crystal & symmetry & functional & result \\
\hline
NaCuGaF6 & P-31c & r²SCAN & m$_e$* in the ab plane 23 m_e \\
triclinic C$_{13}$H$_{15}$NO$_6$ & P$\bar{1}$ & r2SCAN+rVV10 & electron effective mass along a 6.4 m_e \\